Simulation summary

MnRu3 [Pmmn] by r²SCAN → density of states N(E) averaged over approximately EF ± 0.2 eV 0.878 states/eV per atom
RhPtCu₂Al₂ [Fmm2] by vdW-DF-C09 → density of states N(E) averaged over approximately EF ± 0.2 eV 0.512 states/eV per atom
AgCu [P2₁/m], +1.5% strain applied along the [001] axis by r²SCAN → density of states N(E) averaged over approximately EF ± 0.2 eV 0.292 states/eV per atom, strain-induced change in total energy 0.941 meV per atom, uniaxial stress σ (positive in tension) 1.282 GPa
BaZrPd₂Sb₂ [P-3m1] by SCAN → density of states N(E) averaged over approximately EF ± 0.2 eV 0.447 states/eV per atom
Al₄Sb₃Se [Cmmm] by r²SCAN → density of states N(E) averaged over approximately EF ± 0.2 eV 0.374 states/eV per atom
TaNb₂Cr₂N₅ [Imm2], external pressure of 15 GPa by HLE17 → density of states N(E) averaged over approximately EF ± 0.2 eV 0.413 states/eV per atom, near-EF spin polarization 8.50 %, largest on-site spin moment 3.244 μ_B
NiCo₄Ge₂ [R-3m], +1.5% biaxial strain parallel to (0001) by GGA-PBEsol → density of states N(E) averaged over approximately EF ± 0.2 eV 1.068 states/eV per atom, near-EF spin polarization -33.61 %, largest on-site spin moment 0.602 μ_B, strain-induced change in total energy 6.952 meV per atom, mean in-plane stress σ∥ (positive = tensile) 6.139 GPa
Hf₄C₃ [R-3m] by mBEEF → density of states N(E) averaged over approximately EF ± 0.2 eV 0.379 states/eV per atom
D019 MoCo₃, +1% biaxial (0001) strain at constant perpendicular cell length by GGA-PBEsol → density of states N(E) averaged over approximately EF ± 0.2 eV 0.813 states/eV per atom, near-EF spin polarization -3.02 %, largest on-site spin moment 0.337 μ_B, strain-induced change in total energy 4.546 meV per atom, mean in-plane stress σ∥ (positive = tensile) 6.618 GPa
V3WCN2 [Imm2], +2.4% biaxial strain in the (010) plane by GGA-PBEsol → density of states N(E) averaged over approximately EF ± 0.2 eV 0.638 states/eV per atom, strain-induced change in total energy 24.84 meV per atom, mean in-plane stress σ∥ (positive = tensile) 16.00 GPa
Mg₂Ni₂Al [Immm], [001], [100] shear strain component = +6.75% by revTPSS → density of states N(E) averaged over approximately EF ± 0.2 eV 0.433 states/eV per atom
PuGa [I4/mmm], +2.25% strain applied along the [110] axis by r²SCAN → density of states N(E) averaged over approximately EF ± 0.2 eV 1.786 states/eV per atom, near-EF spin polarization 78.24 %, largest on-site spin moment 5.363 μ_B, strain-induced change in total energy 15.28 meV per atom, uniaxial stress σ (positive in tension) 1.800 GPa
FeV₂InN [P4/mmm], fixed FeCo₂InN cell by PBEsol+SOC → density of states N(E) averaged over approximately EF ± 0.2 eV 0.904 states/eV per atom, largest on-site spin moment 1.429 μ_B, maximum on-site orbital magnetic moment (absolute value) 0.064 μ_B
Sc5Ga3 [P4/mmm] by TM → density of states N(E) averaged over approximately EF ± 0.2 eV 0.807 states/eV per atom
NiCuAl [Imma], external pressure of 1.5 GPa by HSE (remark: doubtful: the k-mesh, or the interpolation on it, may be too coarse) → density of states N(E) averaged over approximately EF ± 0.2 eV 0.378 states/eV per atom
Co₅Pd₃ [R3m], FM ordering by GGA-PBEsol → density of states N(E) averaged over approximately EF ± 0.2 eV 1.079 states/eV per atom, near-EF spin polarization -68.06 %, largest on-site spin moment 1.919 μ_B
CrRu₂ [C2/m], +2.4% biaxial strain parallel to (001) by GGA-PBEsol → density of states N(E) averaged over approximately EF ± 0.2 eV 1.076 states/eV per atom, strain-induced change in total energy 23.62 meV per atom, mean in-plane stress σ∥ (positive = tensile) 12.36 GPa
HfMo₃C₂N₂ [C2/m] by HISS → density of states N(E) averaged over approximately EF ± 0.2 eV 0.078 states/eV per atom
TaCoAg2Al4 [P4/mmm] by GGA-PBEsol → density of states N(E) averaged over approximately EF ± 0.2 eV 0.541 states/eV per atom, near-EF spin polarization -31.24 %, largest on-site spin moment 1.206 μ_B, magnetocrystalline anisotropy K per atom (K > 0 for an easy axis) -0.060 meV per atom, Ku -0.628 MJ/m³, mL (most magnetic element) 0.061 μ_B
MnCo [Pnma] by BEEF-vdW → density of states N(E) averaged over approximately EF ± 0.2 eV 1.200 states/eV per atom
ZrNb₃Os [R3m] by DFT-LDA → density of states N(E) averaged over approximately EF ± 0.2 eV 0.895 states/eV per atom
TaCu₃ [Fm-3m] by HISS → density of states N(E) averaged over approximately EF ± 0.2 eV 0.240 states/eV per atom, Fermi velocity averaged over the Fermi surface 6.163 10⁵ m/s
zirconium monosilicide [Cmmm], fixed TaSi cell by r2SCAN+rVV10 → density of states N(E) averaged over approximately EF ± 0.2 eV 0.451 states/eV per atom, Fermi velocity averaged over the Fermi surface 5.002 10⁵ m/s
B19 MoRh [Pmma], +1.2% uniaxial strain along [100] by LAK → density of states N(E) averaged over approximately EF ± 0.2 eV 0.771 states/eV per atom, Fermi velocity averaged over the Fermi surface 5.331 10⁵ m/s